At the r²SCAN level, Si2O(PO4)2 (space group I4/m, No. 87) shows a crystallographic density D_x of 2.37 g/cc, an E_hull (compound itself excluded from the hull) of 83 meV/atom and a cohesive energy of the solid of 5.76 eV per atom. At the r²SCAN with independent particles and G0W0's gap, at long wavelengths level, InSn2F5 (space group P-1, No. 2) (gap: G0W0, wavelength: 589, thickness: 500) shows a n(0) (IPA) of 1.77 and an independent-particle birefringence Δn in the long-wavelength limit of 0.084. According to r²SCAN, of the electrons alone, at long wavelengths, LiV2TcO9 (space group P4/n, No. 85) has a refractive index of 2.001 and an optical anisotropy Δn of 0.342. According to r²SCAN, TiBeB4 (space group P6/mmm, No. 191) has a crystallographic density D_x of 3.48 g/cc, a cohesive energy of the solid of 5.93 eV per atom and a N(E_F) of 0.137 per eV per atom.